First-principles data

AlIn$_3$Te$_4$ (Cmcm) by r2SCAN -> density 5.514 g/cm³, mean distance to the nearest neighbour 2.844 Å, lattice constant a 12.38 Å, lattice constant b 6.988 Å, lattice constant c 12.28 Å, mean distance from Al to its 4 nearest neighbours 2.650 Å
wolframite-type scandium tantalate by PBEsol -> density 6.946 g/cm³, mean distance to the nearest neighbour 1.954 Å, lattice constant a 4.797 Å, lattice constant b 5.671 Å, lattice constant c 5.097 Å, β of the conventional cell 91.42 °
Cu4BiSb3S8 (Pm) by PBEsol -> density 5.553 g/cm³, mean distance to the nearest neighbour 2.326 Å, lattice constant a 6.046 Å, lattice constant b 3.791 Å, lattice constant c 14.15 Å, β of the conventional cell 90.01 °
HfZrAl2N4 (P2/m) by PBE -> density 7.497 g/cm³, mean distance to the nearest neighbour 2.134 Å, mean distance from Zr to its 6 nearest neighbours 2.317 Å, mean distance from Hf to its 6 nearest neighbours 2.286 Å
AgAu$_2$Cu$_2$PdSn$_2$ (Pm) by PBE -> density 11.50 g/cm³, mean distance to the nearest neighbour 2.763 Å, lattice constant a 5.308 Å, lattice constant b 4.588 Å, lattice constant c 5.777 Å, β of the conventional cell 93.45 °
Al$_4$C$_5$HfZr (R3m) by PBEsol -> density 5.602 g/cm³, mean distance to the nearest neighbour 2.080 Å, lattice constant a 3.321 Å, lattice constant c 40.75 Å, mean distance from Zr to its 6 nearest neighbours 2.355 Å, mean distance from Hf to its 6 nearest neighbours 2.337 Å
HfO$_8$TiV$_2$ (Pmmm) by PBEsol -> density 5.968 g/cm³, mean distance to the nearest neighbour 1.938 Å, lattice constant a 2.964 Å, lattice constant b 6.539 Å, lattice constant c 6.549 Å, mean distance from V to its 6 nearest neighbours 1.950 Å
Al$_3$SnTiW (Fdd2) by PBEsol -> density 6.208 g/cm³, mean distance to the nearest neighbour 2.672 Å, lattice constant a 5.499 Å, lattice constant b 9.383 Å, lattice constant c 17.89 Å, mean distance from Sn to its 15 nearest neighbours 3.279 Å
PbLa2O4 (Cmcm) by PBE -> density 7.101 g/cm³, mean distance to the nearest neighbour 2.401 Å, lattice constant a 3.641 Å, lattice constant b 11.98 Å, lattice constant c 11.78 Å, mean distance from Pb to its 2 nearest neighbours 2.386 Å
S$_2$Sb$_4$Se$_3$Te (Cm) by PBE+D3(BJ) -> density 5.809 g/cm³, mean distance to the nearest neighbour 2.789 Å, lattice constant a 18.95 Å, lattice constant b 4.017 Å, lattice constant c 6.943 Å, β of the conventional cell 97.75 °
Sr4H4BrCl3 (I4mm) by PBE -> density 3.638 g/cm³, mean distance to the nearest neighbour 2.711 Å, lattice constant a 5.879 Å, lattice constant c 14.29 Å, mean distance from Br to its 9 nearest neighbours 3.224 Å, mean distance from Cl to its 9 nearest neighbours 3.186 Å
Ga$_2$N$_2$Sc$_3$Ta$_3$ (Amm2) by PBEsol -> density 9.320 g/cm³, mean distance to the nearest neighbour 2.281 Å, lattice constant a 8.494 Å, lattice constant b 3.268 Å, lattice constant c 10.85 Å, mean distance from Ga to its 8 nearest neighbours 2.756 Å